Calculated properties

At the r2SCAN meta-GGA level, Zr4C3As [P6_3/mmc, no. 194] shows a K_0 of 196 GPa.
At the r2SCAN meta-GGA level, Ba2Zn3GaGe4 [P-4m2] shows a K_0 of 60 GPa.
At the r2SCAN+rVV10 level, Bi4VTe7 [P-3m1, no. 164] shows a K_0 of 32 GPa.
At the r2SCAN meta-GGA level, Cu2AgSn [Fm-3m, no. 225] shows a K_0 of 111 GPa.
According to r2SCAN meta-GGA, rhombohedral trinickel diselenide has a K_0 of 117 GPa.
According to r2SCAN meta-GGA, Ta2MnAl3 [R-3m, no. 166] has a K_0 of 161 GPa.
At the r2SCAN+rVV10 level, C2H4O6P2Sn2 [P2_1/c, no. 14] shows a K_0 of 24 GPa.
According to r2SCAN meta-GGA, K3(SeO4)F [I4/mcm, no. 140] has a K_0 of 32 GPa.
According to r2SCAN+rVV10, C26H16N8O2 [P-1] has a K_0 of 14 GPa.
According to r2SCAN meta-GGA, La2ScRh4Ge3 [P-4m2, no. 115] has a K_0 of 130 GPa.
At the r2SCAN meta-GGA level, NdAu2Ge2 [I4/mmm, no. 139] shows a K_0 of 104 GPa.
According to r2SCAN meta-GGA, VCrIr2 [P4/mmm, no. 123] has a K_0 of 266 GPa.
According to r2SCAN meta-GGA, La3Ru2Ag [P4/mmm, no. 123] has a K_0 of 72 GPa.
At the r2SCAN meta-GGA level, CaMnRhAs2 [I-4m2, no. 119] shows a K_0 of 72 GPa.
According to r2SCAN meta-GGA, Pt2B [Fddd, no. 70] has a K_0 of 245 GPa.
According to r2SCAN+rVV10, Ta3Te4Se2 [C2/m, no. 12] has a K_0 of 38 GPa.
According to r2SCAN meta-GGA, Y3Ag4AsS8 [R-3m, no. 166] has a K_0 of 71 GPa.
According to r2SCAN meta-GGA, spurrite Ca5Si2O8(CO3) has a K_0 of 84 GPa.
According to r2SCAN meta-GGA, Sr2Ru2Ge2C [C2/m] has a K_0 of 65 GPa.
According to r2SCAN meta-GGA, NiPt3 [P4/mmm, no. 123] has a K_0 of 254 GPa.
According to r2SCAN meta-GGA, CeP5 [P2_1/m, no. 11] has a K_0 of 40 GPa.
According to r2SCAN meta-GGA, BaAg2S2 [P-3m1, no. 164] has a K_0 of 56 GPa.
At the r2SCAN meta-GGA level, Ta6MnSn2 [P-62m, no. 189] shows a K_0 of 182 GPa.
At the r2SCAN meta-GGA level, Y3MgIn2 [P4/mmm, no. 123] shows a K_0 of 57 GPa.